{"compound": "MnTa2Te4", "space_group": "C2/m", "method": "DFT (r2SCAN)", "elastic stiffness C44 [GPa]": 48.4, "elastic stiffness C55 [GPa]": 23.8, "elastic stiffness C66 [GPa]": 18.3, "elastic stiffness C15 [GPa]": -10.2, "elastic stiffness C25 [GPa]": 9.0, "elastic stiffness C35 [GPa]": -4.2}
{"compound": "Zn11Gd3", "space_group": "Immm", "method": "DFT (r2SCAN)", "elastic stiffness C44 [GPa]": 51.7, "elastic stiffness C55 [GPa]": 36.1, "elastic stiffness C66 [GPa]": 56.9}